Simulation summary

Task: estimate the hybrid DFT (HSE06) result for Au adatom (on Se face) on free-standing Janus 2H-WSSe monolayer (remark: such sites, shapes and spins missed their lab check).
Answer: out-of-plane height of Au above the monolayer's outer atomic plane in the 0 charge state 2.39 Å, Au Bader charge, charge state 0 -0.11 e, overall spin moment when the charge is -1 0.0 μB, d_NN(Au–Se), q = -1 2.99 Å, out-of-plane height of Au above the monolayer's outer atomic plane in the -1 charge state 2.37 Å and Au Bader charge, charge state -1 -0.47 e

Q: What does hybrid DFT (HSE06) give for gold ad-atom on a free-standing SnO sheet one layer thick (remark: such sites, shapes and spins missed their lab check)?
A: The out-of-plane height of Au above the monolayer's outer atomic plane in the +1 charge state is 1.75 Å, the Au Bader charge, charge state +1 is -0.26 e, the overall spin moment when the charge is 0 is 1 μB, the d_NN(Au–Sn), q = 0 is 2.83 Å, the out-of-plane height of Au above the monolayer's outer atomic plane in the 0 charge state is 1.53 Å and the Au Bader charge, charge state 0 is -0.42 e.